With PBEsol ΔSCF on r2SCAN+rVV10 geometries, we obtain for a Cl atom (in ClCrO2; bonded to Cr) of the adsorbed product of the step O-H* + CrO2Cl2 → O-CrO2Cl* + HCl on hydroxylated α-cristobalite SiO₂(101) (single silanols, 4.9 OH/nm²) (coverage 0.61 per nm²) (remark: not checked against measurements; the product may have lower forms; less sure, as electrons probably drifted into a level that the hole pulls down) a chemical shift ΔE_b of the chlorine 2p3/2 binding energy relative to chlorine bonded to chromium in CrO₂Cl₂ vapour of -0.69 eV.

With r2SCAN with HSE06 band edges, we obtain for Ir on Li's site in ferroelectric LiNbO3 (space group R3c) (remark: spin-orbit coupling matters here, and is left out; a charge may not be stable; less sure for a partly filled d or f shell; the host's gap is unsure) a (3+/2+) level relative to the valence band maximum of 2.23 eV, a (3+/2+) level's depth below the conduction band minimum of 2.80 eV, a (2+/2−) level relative to the valence band maximum of 4.00 eV and a (2+/2−) level's depth below the conduction band minimum of 1.03 eV.

Calculations on a pair made of a substitutional lanthanum impurity at the hafnium site and a substitutional yttrium impurity at the hafnium site (La_Hf–Y_Hf) in m-HfO₂ (charge -1, spin 1/2, about C1 symmetry, nucleus: Y with 7 O at 2.15 to 2.46 Å, part of the defect, 2.17 Å from the atom with the most spin) with r2SCAN on HSE06 geometries (remark: this charge is never the stable one) yield a N↑ − N↓ in the atom's Voronoi cell of -0.007 electrons.

With DFT-r2SCAN, we obtain for the (110) surface of CdS (space group F-43m) (18.7 Å slab, relaxed in the 1×1 cell, cut between atomic planes 2.08 Å apart, with Cd and S outermost on both sides, for the Cd atom 0.60 Å below the outermost atom) an outward displacement from the ideal bulk position of -0.46 Å, a magnitude of the lateral shift from the unrelaxed bulk position of 0.41 Å, a Bader charge of 0.87 e and a shortest cadmium-sulfur distance of 2.461 Å.

With r2SCAN+rVV10, we obtain for the etch step ClF3(g) → ClF (near the surface, with no covalent bond to it) + F (on 1 As) + F (on 1 In) (ClF3 breaking its Cl-F bond) on clean (110) facet of In₀.₅Ga₀.₅As (1.46 nm² cell) (remark: a lower product lies off this path; the alloy is an ordered stand-in) a vibrational zero-point correction to the product energy with respect to the infinitely separated reactants of -0.02 eV.

Calculations on those unreacted O-H bonds that were held in place (2 per cell) around the step O-H* + Hf(NMe2)4 → O-Hf(NMe2)3* + HNMe2 on Si₀.₅Ge₀.₅(100) with every dimer's Si capped by OH and its Ge by H, the OH groups on alternate sides of the row (1.2 nm² cell) with finite-field PBEsol (remark: not checked against measurements; one random arrangement of the alloy; the product may have lower forms; each bond is taken as a local mode) yield a total infrared stretching intensity after the reaction step, polarised perpendicular to the surface of 12 km/mol.

With r2SCAN ΔSCF on r2SCAN+rVV10 geometries, we obtain for a surface Zr atom (bonded to 6 O, and to I of the adsorbate; 1.7 Å below the adsorbate-free surface's top heavy atom) beside reacted HI (split into I (on Zr) and H (on O)) on hydroxylated monoclinic ZrO2(-111), with 4.5 bridging OH per nm² (coverage 0.75 per nm²) (remark: its lab check passed, but had no case like this; other products may be lower; less sure for a transition metal in a compound) a Zr 3d5/2 BE shift from the substrate signal of 0.03 eV, an initial-state Zr 3d5/2 chemical shift referenced to the substrate signal of 0.10 eV and a final-state contribution to the Zr 3d5/2 core-level shift relative to the substrate peak of -0.07 eV.

Calculations on Ti(N(CH3)2)2Cl2 adsorbed on Al-terminated Al3Ti(110) precovered with 2.9 N(CH3)2 per nm² (1.4 nm² cell) with r2SCAN+rVV10//rev-vdW-DF2 (remark: the same calculation in rev-vdW-DF2 missed its lab check on clean surfaces; the layer rearranges into a higher form than its reference, and a lower one may exist) yield an adsorbate binding energy (negative = attractive) of -0.80 eV and a change in adsorbate binding energy from the clean surface (positive = weakened, negative = strengthened) of 1.50 eV.

With HSE06 ΔSCF on r2SCAN geometries, we obtain for an In atom (neighbours O at 2.06, 2.16, 2.23 and 2.27 Å; H at 1.87 Å; nearest metal In at 3.13 Å; 1.87 Å from the defect) at an O vacancy with one H 2.3 Å away (charge -1; as H on metal; the missing O was bonded to 3 In; the metals nearest to the vacant site are In at 1.3 Å, In at 2.0 Å, In at 2.5 Å, In at 3.7 Å and In at 3.8 Å) in amorphous In-Ga mixed oxide with a molar In-to-Ga ratio of 3:1 (remark: not checked against measurements; a learned potential made the glass; the structure isn't a minimum in HSE06; it may ionize in a larger cell; metals trap two of the electrons, and in HSE06 such forms are almost never as stable as charge +1; without the cell's charged background, about 0.2 eV higher per unit of positive charge) an In 3d core-level binding energy shift relative to the In average in the defect-free film of 0.05 eV.

Calculations on a Si dangling bond (backed by two Si and one Ge) with B in place of the Si near the interface of HfO2/SiO2 on Si0.75Ge0.25(001) strained to Si (0.5 Å into the Si0.75Ge0.25 from interface 1, the upper (001) face of Si0.75Ge0.25 against SiO2) with TASK (remark: one site in one model; shallow levels aren't counted) yield an equilibrium charge state with E_F = E_VBM of Si₀.₇₅Ge₀.₂₅ of 0.00 e and a lowest-energy charge state with the Fermi level at the Si₀.₇₅Ge₀.₂₅ CBM of -1 e.

With r2SCAN+rVV10, we obtain for a surface Zn atom (bonded to 5 O; 3.2 Å below the adsorbate-free surface's top heavy atom) beside the adsorbed product of the step O-H* + O-AlMeCl* → (O)2AlCl* + CH4 (earlier: AlMe2Cl monomer binds at O-H and loses Me as CH4) on a-InGaZnO₄ functionalized with OH at 6.9 groups/nm² (coverage 0.86 per nm²) (remark: one small patch, and a learned potential made the glass; the surface is metastable, as it has a lower form; the product may have lower forms) a minimum bond distance r_min(Zn–O) of 1.95 Å and a d_max(Zn–O) of 2.27 Å.

With DFT-r2SCAN, we obtain for the V_Ga defect at the 90° Shockley partial with Sb core in cubic GaSb (space group F4̄3m) (Burgers vector 1/6⟨112⟩, line along ⟨110⟩, glide plane (111), core structure: glide set, with the double-period reconstruction, one defect per 17.3 Å of line) (remark: this method missed its lab check in Si; includes the potential of a charged line, which depends on the cell) a dislocation binding energy of the defect with charge -3, positive if attractive of 1.54 eV.

With transition-state theory on PBEsol with r2SCAN+rVV10's prefactor, we obtain for a single Ir adatom on Ag(111) under 1.5% of biaxial tension (remark: not checked against measurements; functionals disagree on its spin; only a scale, as the barrier is under 3 kT) a site-to-site jump frequency per path along the easiest direction at 25 °C of 1.3e+11 s⁻¹, a site-to-site jump frequency per path along the easiest direction at 100 °C of 2.2e+11 s⁻¹, a site-to-site jump frequency per path along the easiest direction at 250 °C of 3.9e+11 s⁻¹ and a site-to-site jump frequency per path along the easiest direction at 400 °C of 5.3e+11 s⁻¹.

With B3LYP-D4/C-PCM, we obtain for the first transition state in the aqueous cleavage of the Si-Si bond of Si(OH)F-Si on an edge of a ten-atom cage cut from silicon and capped with H, as on a (100) face (a cluster model of silicon) by water (helped by H3PO4) (3 further explicit waters, etchant at 1 mol/L, associative path; at this point: Si-O forms and H transfer) a Si–Si(leaving group) distance of 2.357 Å, an imag. freq. (abs. value) of 576 1/cm, a r(Si–O, forming) of 1.968 Å and an attack angle relative to the bond to the leaving group of 93 deg.

With optB86b-vdW on r2SCAN geometries, we obtain for vacancy-mediated chromium diffusion in cubic RhAl (space group Pm3̄m) (on Al's site, paired with a vacancy of Al, rich limits set by the pure elements or spontaneous vacancies, ignoring other compounds) (remark: the same calculation in r2SCAN missed its lab check; diffusion in real samples may be far faster) an activation energy of diffusion with equilibrium vacancies, Rh-rich of 2.88 eV and an activation energy of diffusion with equilibrium vacancies, Al-rich of 4.61 eV.

With LAK on r2SCAN geometries, we obtain for an O atom (bonded to 2 In and 2 Zn; 3.37 Å from the defect) at interstitial H (charge +1; as a hydroxyl; nearest metals In at 2.5 Å, In at 2.5 Å, In at 2.6 Å, In at 2.7 Å and In at 3.5 Å) in amorphous In-Zn mixed oxide with a molar In-to-Zn ratio of 1:2 (remark: such values missed their lab check; a learned potential made the glass; includes a lasting rearrangement of the glass; the sign means little, as η is near 1) a ¹⁷O NMR quadrupolar coupling parameter C_Q of -1.84 MHz.